Computed values

the nickel zinc oxide Ni9Zn3O16 [C2] was studied in r²SCAN, where its net magnetic moment μ equals 0.07 μ_B/atom.

antiperovskite ZnFe3C (-0.8% biaxial strain in the (001) plane) was studied in r²SCAN, where its net magnetic moment μ equals 1.35 μ_B/atom.

nickel(II) oxide (NiO) [P4/nmm] (on the lattice of SnO) was studied in vdW-DF2, where its net magnetic moment μ equals 0.68 μ_B/atom.

SrTi2B2O7 [R32] (+1.5% uniaxial strain along [11-20]) was studied in GGA-PBEsol, where its net magnetic moment μ equals 0.17 μ_B/atom.